Formula; Symmetry; System; Method; Remark; Result
SiO2/4H-SiC(11-20) interface; -; "Si atom (bonded to 2 O at 1.65 to 1.68 Å, 1 C at 1.88 Å and 1 Si at 2.37 Å; 1.5 Å from the defect's centre; 0.7 Å into the amorphous SiO2 from the interface) at an O vacancy (charge -2; 2.0 Å into the amorphous SiO2 from the interface) in a stack"; r²SCAN ΔSCF on HSE06 geometries; "atoms' shifts narrowly missed their lab check; one small model of the interface; its carriers may lie in a trap of the stack's own; the defect has rebonded away from its first site; the frozen core made Si's shifts 12% too large in test molecules"; core-level Si 2p binding-energy shift (relative to the same atom without the defect) -1.76 eV
Si4O5N2-on-silicon system with (001) substrate orientation; -; "Si atom (bonded to 2 N at 1.84 to 1.85 Å and 2 Si at 2.35 to 2.54 Å; 1.5 Å from the defect's centre; 1.4 Å into the amorphous Si4O5N2 from the interface) at an N vacancy (charge +1; 1.6 Å into the amorphous Si4O5N2 from the interface) in a stack"; PBEsol ΔSCF on HSE06 geometries; "atoms' shifts narrowly missed their lab check; one small model of the interface; the frozen core made Si's shifts 12% too large in test molecules"; "core-level Si 2p binding-energy shift (relative to the same atom without the defect) -0.01 eV; initial-state part of the Si 2p shift (relative to the same atom without the defect) 0.37 eV; final-state (screening) part of the Si 2p shift (relative to the same atom without the defect) -0.38 eV"
orthorhombic Hf0.5Zr0.5O2(100) on amorphous SiO2; -; "Si atom (bonded to 4 O at 1.58 to 1.69 Å; 6.6 Å from the defect's centre; 0.9 Å into the amorphous SiO2 from the interface) at an O vacancy with added H (charge +3; 1.4 Å into the amorphous SiO2 from the interface) in a stack"; PBEsol ΔSCF on HSE06 geometries; "atoms' shifts narrowly missed their lab check; one small model of the interface; the alloy is an ordered stand-in; includes a wider rearrangement of the stack; atoms move off their sites; the passivant doesn't stay bonded at the defect; the frozen core made Si's shifts 12% too large in test molecules"; "core-level Si 2p binding-energy shift (relative to the mean line inside the amorphous SiO2 without the defect) 0.49 eV; initial-state part of the Si 2p shift (relative to the mean line inside the amorphous SiO2 without the defect) 0.92 eV; final-state (screening) part of the Si 2p shift (relative to the mean line inside the amorphous SiO2 without the defect) -0.43 eV"
4H-silicon carbide; -; vacancy-Cl pair (V_C–Cl_C), 4H polytype, charge +3, on the C site with 4 Si at 1.89 Å and the C site with 4 Si at 1.88 to 1.90 Å, atom: Si with 2 C at 1.91 Å and 1 Si at 2.33 Å, 1.4 Å from the defect; HSE06 ΔSCF on r²SCAN geometries; "such values missed their lab check; the frozen core may make Si's shifts 10 to 20% too large"; "core-level Si 2p binding-energy shift (relative to the same site in the perfect crystal) 0.87 eV; core-level Si 2p binding-energy shift (relative to the mean over Si's sites in the perfect crystal) 0.89 eV"
Si3N4 on Si(001); -; "Si atom (bonded to 4 Si at 2.32 to 2.37 Å; 3.2 Å from the defect's centre; 7.9 Å into the Si from the other interface) at interstitial H (charge +1; 8.3 Å into the Si from the interface) in a stack"; PBEsol ΔSCF on HSE06 geometries; "atoms' shifts narrowly missed their lab check; one small model of the interface; the frozen core made Si's shifts 12% too large in test molecules"; "core-level Si 2p binding-energy shift (relative to the same atom without the defect) 0.36 eV; initial-state part of the Si 2p shift (relative to the same atom without the defect) 0.36 eV; final-state (screening) part of the Si 2p shift (relative to the same atom without the defect) 0.00 eV"
SiO2-covered Si3N4; -; "Si atom (bonded to 1 O at 1.62 Å and 3 N at 1.72 to 1.79 Å; bonded to the added O; 3.1 Å into the amorphous Si3N4 from the interface) at interstitial O (charge 0; 2.4 Å into the amorphous Si3N4 from the interface) in a stack"; r²SCAN ΔSCF on HSE06 geometries; "atoms' shifts narrowly missed their lab check; one small model of the interface; atoms move off their sites; the frozen core made Si's shifts 12% too large in test molecules"; core-level Si 2p binding-energy shift (relative to the same atom without the defect) 0.28 eV
HfO2-on-SiO2 bilayer on Si(001), structural model 2; -; "Si atom (bonded to 1 F at 1.59 Å, 1 O at 1.63 Å and 2 Si at 2.32 to 2.33 Å; bonded to the added F; 0.6 Å into the Si from the Si/SiO2 interface at the channel's lower face) at a Si dangling bond (backed by two Si and one O) with added F (charge 0; at the Si/SiO2 interface at the channel's lower face) in a stack"; HSE06 ΔSCF; "atoms' shifts narrowly missed their lab check; one small model of the interface; the frozen core made Si's shifts 12% too large in test molecules"; core-level Si 2p binding-energy shift (relative to the same atom without the defect) 0.84 eV
monoclinic HfO2(001) on amorphous SiO2; -; "Si atom (bonded to 3 O at 1.64 to 1.69 Å and 1 N at 1.67 Å; bonded to the added N; 0.6 Å into the amorphous SiO2 from the interface) at an O vacancy with added N (charge -1; 0.3 Å into the monoclinic HfO2 from the interface) in a stack"; PBEsol ΔSCF on HSE06 geometries; "atoms' shifts narrowly missed their lab check; one small model of the interface; the frozen core made Si's shifts 12% too large in test molecules"; "core-level Si 2p binding-energy shift (relative to the mean line inside the amorphous SiO2 without the defect) -1.64 eV; initial-state part of the Si 2p shift (relative to the mean line inside the amorphous SiO2 without the defect) -0.90 eV; final-state (screening) part of the Si 2p shift (relative to the mean line inside the amorphous SiO2 without the defect) -0.74 eV"
SiO2/strained-Si0.5Ge0.5(001) (in-plane lattice constant of Si); -; "Si atom (bonded to 4 O at 1.53 to 1.69 Å; 1.5 Å from the defect's centre; 4.0 Å into the amorphous SiO2 from the interface) at an O dangling bond (backed by one Si) (charge -1; 5.5 Å into the amorphous SiO2 from the interface) in a stack"; PBEsol ΔSCF on HSE06 geometries; "atoms' shifts narrowly missed their lab check; one small model of the interface; the alloy is an ordered stand-in; the frozen core made Si's shifts 12% too large in test molecules"; "core-level Si 2p binding-energy shift (relative to the same atom without the defect) -2.59 eV; initial-state part of the Si 2p shift (relative to the same atom without the defect) -2.50 eV; final-state (screening) part of the Si 2p shift (relative to the same atom without the defect) -0.09 eV"
SiO2/GaN stack with interfaces on the polar GaN faces; -; "Si atom (bonded to 3 O at 1.62 to 1.64 Å and 1 Si at 2.37 Å; 1.4 Å from the defect's centre; 3.5 Å into the amorphous SiO2 from the interface at the Ga face (0001) of GaN) at an O vacancy (charge 0; 2.5 Å into the amorphous SiO2 from the interface at the Ga face (0001) of GaN) in a stack"; r²SCAN ΔSCF on HSE06 geometries; "atoms' shifts narrowly missed their lab check; one small model of the interface; the frozen core made Si's shifts 12% too large in test molecules"; core-level Si 2p binding-energy shift (relative to the mean line inside the amorphous SiO2 without the defect) -1.24 eV
rhombohedral LAO; R-3c, No. 167; Si-Mg pair (Si_Al–Mg_Al), charge 0, atom: Si with 6 O at 1.75 to 1.83 Å, part of the defect; HSE06 ΔSCF on r²SCAN geometries; "such values missed their lab check; the frozen core may make Si's shifts 10 to 20% too large"; core-level Si 2p binding-energy shift (relative to Si on Al's site at charge +1) -0.21 eV
Si3N4/GaN stack with interfaces on the polar GaN faces; -; "Si atom (bonded to 1 O at 1.64 Å and 3 N at 1.75 to 1.80 Å; bonded to the added O; 1.0 Å into the amorphous Si3N4 from the interface at the N face (000-1) of GaN) at a Si dangling bond (backed by three N) with added OH (charge 0; 1.4 Å into the amorphous Si3N4 from the interface at the N face (000-1) of GaN) in a stack"; PBEsol ΔSCF on HSE06 geometries; "atoms' shifts narrowly missed their lab check; one small model of the interface; the frozen core made Si's shifts 12% too large in test molecules"; "core-level Si 2p binding-energy shift (relative to the mean line inside the amorphous Si3N4 without the defect) 0.23 eV; initial-state part of the Si 2p shift (relative to the mean line inside the amorphous Si3N4 without the defect) 0.15 eV; final-state (screening) part of the Si 2p shift (relative to the mean line inside the amorphous Si3N4 without the defect) 0.08 eV"
amorphous SiO2 on amorphous InGaZnO4 (model 2); -; "Si atom (bonded to 1 H at 1.48 Å and 3 O at 1.62 to 1.64 Å; bonded to the added H; 0.8 Å into the amorphous SiO2 from the interface) at an O vacancy with added H (charge +1; 0.1 Å into the amorphous SiO2 from the interface) in a stack"; PBEsol ΔSCF on HSE06 geometries; "atoms' shifts narrowly missed their lab check; one small model of the interface; includes a wider rearrangement of the stack; the frozen core made Si's shifts 12% too large in test molecules"; "core-level Si 2p binding-energy shift (relative to the mean line inside the amorphous SiO2 without the defect) -0.67 eV; initial-state part of the Si 2p shift (relative to the mean line inside the amorphous SiO2 without the defect) -0.26 eV; final-state (screening) part of the Si 2p shift (relative to the mean line inside the amorphous SiO2 without the defect) -0.41 eV"
SiO2/strained-Si0.75Ge0.25(110) (in-plane lattice constant of Si); -; "Si atom (bonded to 1 F at 1.60 Å and 3 Si at 2.34 to 2.36 Å; bonded to the added F; 0.8 Å into the Si0.75Ge0.25 from the interface) at a Si dangling bond (backed by three Si, a centre of the Pb family) with added F (charge 0; 0.1 Å into the Si0.75Ge0.25 from the interface) in a stack"; r²SCAN ΔSCF on HSE06 geometries; "atoms' shifts narrowly missed their lab check; one small model of the interface; the frozen core made Si's shifts 12% too large in test molecules"; core-level Si 2p binding-energy shift (relative to the mean line inside the Si0.75Ge0.25 without the defect) 0.84 eV
Si2N2O-on-silicon system with (001) substrate orientation; -; "Si atom (bonded to 2 O at 1.59 to 1.60 Å and 2 N at 1.65 to 1.83 Å; 2.8 Å from the defect's centre; 3.9 Å into the amorphous Si2N2O from the interface) at an O vacancy (charge +2; 2.8 Å into the amorphous Si2N2O from the interface) in a stack"; r²SCAN ΔSCF on HSE06 geometries; "atoms' shifts narrowly missed their lab check; one small model of the interface; the frozen core made Si's shifts 12% too large in test molecules; includes this model's interface dipole"; core-level Si 2p binding-energy shift (relative to the mean line inside the Si without the defect) 4.33 eV
HfO2/SiO2 on strained Si0.5Ge0.5(001) with the in-plane lattice constant of Si; -; "Si atom (bonded to 3 O at 1.61 to 1.66 Å and 1 Si at 2.50 Å; 1.2 Å from the defect's centre; 2.5 Å into the amorphous SiO2 from the Si0.5Ge0.5/SiO2 interface at the channel's upper face) at an O vacancy (charge 0; 2.3 Å into the amorphous SiO2 from the Si0.5Ge0.5/SiO2 interface at the channel's upper face) in a stack"; r²SCAN ΔSCF on HSE06 geometries; "atoms' shifts narrowly missed their lab check; one small model of the interface; the alloy is an ordered stand-in; the frozen core made Si's shifts 12% too large in test molecules; includes this model's interface dipole"; core-level Si 2p binding-energy shift (relative to the mean line inside the Si0.5Ge0.5 without the defect) 2.98 eV